First-principles data

* 4H-silicon carbide, hydrogen interstitial (Hᵢ), 4H polytype, charge -1, C3v symmetry, local vibrational mode: the highest of 2: HSE06 at r2SCAN's lattice ω_harm (96-site cell, 1 k-point) 1502 cm-1
* hydroxylated (101) face of α-cristobalite SiO₂ with 4.9 OH nm⁻² present as single silanols, band of the torsion of OH bonded to Si (2 modes per cell) at the reacting site before the step Hf-O-H* + HfCl4 → Hf-O-HfCl3* + HCl (earlier: HfCl4 binds at O-H and loses Cl as HCl, then H2O replaces the grafted group's Cl with OH, releasing HCl (three times)), cell area 1.6 nm²: rev-vdW-DF2 (remark: such values missed their lab check in r2SCAN+rVV10) intensity-weighted average harmonic wavenumber 807 cm-1
* hydroxylated monoclinic HfO2(001), with 7.6 bridging OH per nm², band of the antisymmetric Si-C stretch of CH3 bonded to Si (mixed with the rock of CH3 bonded to Si; one mode per cell) at the reacting site after the step O-H* + SiMe3(NMe2) → O-SiMe3* + HNMe2, 1.1 nm² cell: rev-vdW-DF2 (remark: such values missed their lab check in r2SCAN+rVV10; the product may have lower forms) wave number (harmonic) 668 cm-1
* β-Si₃N₄(0001) with 6.0 NH₂/nm² and 6.0 NH/nm², band of the rock of NH2 bonded to Si (3 modes per cell) at the reacting site after the step N-H* + Hf(MeCp)2Me(OMe) → N-Hf(MeCp)2(OMe)* + CH4, cell area 1.5 nm²: r2SCAN+rVV10 (remark: such values missed their lab check in r2SCAN+rVV10; the product may have lower forms) intensity-weighted average harmonic wavenumber 898 cm-1, harmonic frequency of the deuterated isotopologue (D replacing H) 682 cm-1
* OH/H-terminated Si(100)-(2×1) (one of each per dimer, all OH on the same side of the dimer row), band of the rock of CH3 bonded to N (mixed with the rock of CH3 bonded to C; the higher in wavenumber of 2 such; 3 modes per cell) at the reacting site after the step O-H* + Hf(NEtMe)4 → O-Hf(NEtMe)3* + HNEtMe, cell area 1.2 nm²: rev-vdW-DF2 (remark: the product may have lower forms) intensity-weighted average harmonic wavenumber 1210 cm-1
* bare Ru(0001), band of the in-plane vibration of H bonded to three Ru (the lower in wavenumber of 2 such; one mode per cell) at the reacting site before the step NMe2* + H* → HNMe2 (earlier: HNMe2 dissociates at a bond to H), 1.0 nm² cell: r2SCAN+rVV10 (remark: such values missed their lab check in r2SCAN+rVV10) wave number (harmonic) 783 cm-1, harmonic frequency of the deuterated isotopologue (D replacing H) 554 cm-1
* hydroxyl-terminated α-Al₂O₃(0001) (15.3 μ-OH/nm²), band of the symmetric C-H stretch of CH3 bonded to O (one mode per cell) at the reacting site after the step O-H* + Hf(MeCp)2Me(OMe) → O-Hf(MeCp)2(OMe)* + CH4, cell area 1.4 nm²: rev-vdW-DF2 (remark: such values missed their lab check in r2SCAN+rVV10; the product may have lower forms) wave number (harmonic) 2847 cm-1